Within PBEsol, an Ag_Sn center in columbite-type tin dioxide (1 out of 8) (remark: doubtful: the cell isn't fully relaxed) is found to have a net spin moment of the cell of 1 μB and a largest spin moment on one atom of 0.323 μB.
Within r2SCAN, a neutral H interstitial in CsLaPbF6 [P3] (27-atom cell) is found to have a net spin moment of the cell of 1 μB and a largest spin moment on one atom of 0.119 μB.
A Ge_B center (site 2 of 2) in triclinic BLiO₃Zn [P1̄, triclinic] (1 out of 8) was studied in PBEsol, where its net spin moment of the cell equals 1 μB and its largest spin moment on one atom equals 0.127 μB.
Within r2SCAN, a vanadium-for-Si substitution in 3C-silicon carbide [F4̄3m, cubic] (1 out of 27) is found to have a net spin moment of the cell of 1 μB and a largest spin moment on one atom of 0.831 μB.
A Mn_Zn center in lithium niobate-type zinc metagermanate (1 out of 8) was studied in PBEsol (remark: doubtful: the k-mesh, or the interpolation on it, may be too coarse), where its net spin moment of the cell equals 4.926 μB.
Within PBEsol, a P_Si center (site 3 of 6) in monoclinic ordered Sn₀.₃Ge₀.₁Si₀.₆ [Cm, monoclinic] (1 out of 18) (remark: doubtful) is found to have a net spin moment of the cell of 0.287 μB and a largest spin moment on one atom of 0.025 μB.
A Fe_Mn center in orthorhombic CaMnSe₃Sr [Cmcm, orthorhombic] (1 out of 6) was studied in TM (remark: not the ground state; doubtful), where its net spin moment of the cell equals 21 μB and its largest spin moment on one atom equals 4.179 μB.
A neutral Pt_Si center in orthorhombic ordered TiPtGe₀.₆Si₀.₄ [Imm2, orthorhombic] (cell size N_atoms = 30) was studied in optB88-vdW (remark: doubtful: the moment doesn't fit the electron count, so bands are partly filled on this k-mesh), where its net spin moment of the cell equals 0.759 μB and its largest spin moment on one atom equals 0.103 μB.
A Sn_Sb center in tetragonal SbSr₂ [I4/mmm, tetragonal] (1 out of 10) was studied in SCAN, where its net spin moment of the cell equals 1 μB and its largest spin moment on one atom equals 0.055 μB.
Within BEEF-vdW, a neutral Vac_Mn center in trigonal Ba₃Mn₂O₉W [P3̄m1, trigonal] (cell size N_atoms = 30) is found to have a net spin moment of the cell of 9.001 μB and a largest spin moment on one atom of 2.766 μB.
Within r²SCAN+rVV10, an Au_Mo center (site 2 of 2) in α-nickel molybdate [C2/m, monoclinic] (1 out of 4) is found to have a net spin moment of the cell of 7 μB and a largest spin moment on one atom of 1.628 μB.
Within EV93, a S_N center (next to 1 C) in alpha-cobalt dicyanamide (1 out of 24) is found to have a net spin moment of the cell of 4.989 μB and a largest spin moment on one atom of 1.568 μB.
Within HISS, Ir substituting for Co in Co3CuS8 [R-3] (1 in 6) is found to have a net spin moment of the cell of 4 μB and a largest spin moment on one atom of 1.024 μB.
Within LDA, a Br_Se center (site 5 of 5) in monoclinic ordered HfS₀.₅Se₁.₂₅Te₀.₂₅ [Pm, monoclinic] (1 out of 10) (remark: doubtful) is found to have a net spin moment of the cell of 0.001 μB and a largest spin moment on one atom of 0.000 μB.
A neutral Va_Se center (next to 1 Mo and 2 V) in orthorhombic MoSe₄V [Pmma, orthorhombic] (cell size N_atoms = 24) was studied in rVV10 (remark: doubtful), where its net spin moment of the cell equals 1.124 μB.
A neutral Clᵢ center in tetragonal Cl₄Cs₂F₂Se [I4/mmm, tetragonal] (cell size N_atoms = 36) was studied in LDA, where its net spin moment of the cell equals 1 μB and its largest spin moment on one atom equals 0.490 μB.
Within r2SCAN, a neutral Cᵢ center in tetragonal Pt₉Sc₂V [P4/mmm, tetragonal] (cell size N_atoms = 24) (remark: doubtful) is found to have a net spin moment of the cell of 1.993 μB.
A neutral Oᵢ center in triclinic CuO₇Rb₄Si₂ [P1̄, triclinic] (cell size N_atoms = 28) was studied in PBEsol, where its net spin moment of the cell equals 2 μB and its largest spin moment on one atom equals 0.549 μB.
Within r²SCAN+rVV10, a Mg_In center (5-fold site) in rhombohedral Cd₃In₂O₆ [R3m, rhombohedral] (1 out of 6) (remark: doubtful: the moment doesn't fit the electron count, so bands are partly filled on this k-mesh) is found to have a net spin moment of the cell of 0.502 μB and a largest spin moment on one atom of 0.132 μB.
A W_Sr center in NaCl-type strontium oxide (1 out of 16) was studied in PBEsol+SOC, where its net spin moment of the cell equals 1.94 μB, its largest spin moment on one atom equals 1.553 μB and its largest orbital moment on one atom, in size equals 0.102 μB.
A neutral Al vacancy (site 3 of 4) in GaAl7N8 [Fmm2] (48-atom cell) was studied in LDA (remark: doubtful: the moment doesn't fit the electron count, so bands are partly filled on this k-mesh), where its net spin moment of the cell equals 0.594 μB and its largest spin moment on one atom equals 0.073 μB.
A neutral Cs_Sr center in tetragonal ordered CsSrAs₀.₅Sb₀.₅ [P4mm, tetragonal] (cell size N_atoms = 24) was studied in LDA (remark: doubtful), where its net spin moment of the cell equals 0.218 μB and its largest spin moment on one atom equals 0.075 μB.
Within optPBE-vdW, a Ta_Sr center in trigonal CaGeSr [P31m, trigonal] (1 out of 9) is found to have a net spin moment of the cell of 0.926 μB and a largest spin moment on one atom of 0.107 μB.
Ni substituting for Fe in FeSO4F [C2/c] (1 in 4) was studied in HLE16 (remark: not the ground state), where its net spin moment of the cell equals 18 μB and its largest spin moment on one atom equals 4.111 μB.
Within optB88-vdW, a neutral Vac_Zn center (6-fold site) in monoclinic ordered Mg₀.₅Zn₁.₅SnO₄ [C2/m, monoclinic] (cell size N_atoms = 28) is found to have a net spin moment of the cell of 2.001 μB and a largest spin moment on one atom of 0.199 μB.
Se substituting for Br (site 1 of 2) in Sc7CoBr12 [R-3] (4.17% Se) was studied in r2SCAN, where its net spin moment of the cell equals 1 μB and its largest spin moment on one atom equals 0.256 μB.
Within PBEsol, a Cd_Sc center in hexagonal HSSc [P6̄m2, hexagonal] (1 out of 8) (remark: doubtful) is found to have a net spin moment of the cell of 0.155 μB and a largest spin moment on one atom of 0.018 μB.
Within revTPSS, a neutral Pm interstitial in Pm2O3 [P-3m1] (30-atom cell) (remark: doubtful; 4f moments left out) is found to have a net spin moment of the cell of 0.625 μB and a largest spin moment on one atom of 0.189 μB.
Within vdW-DF, a neutral Co_Si center in tetragonal CoRhSi₂Sr₂ [P4̄m2, tetragonal] (cell size N_atoms = 24) (remark: doubtful) is found to have a net spin moment of the cell of 2.642 μB.
Within PBEsol, Cl substituting for S (site 3 of 3) in Y3NiAlS7 [P63] (1 in 14) (remark: doubtful: two programs disagree under PBEsol) is found to have a net spin moment of the cell of 3.001 μB and a largest spin moment on one atom of 0.947 μB.
Within PBEsol, a neutral Fᵢ center in trigonal F₆KLiRh [P312, trigonal] (cell size N_atoms = 27) is found to have a net spin moment of the cell of 4 μB and a largest spin moment on one atom of 0.739 μB.
Within PBEsol+SOC, a C_O center (next to 2 V) in cubic hafnium pyrovanadate [Pa3̄, cubic] (1 out of 28) is found to have a net spin moment of the cell of 2.002 μB and a largest orbital moment on one atom, in size of 0.000 μB.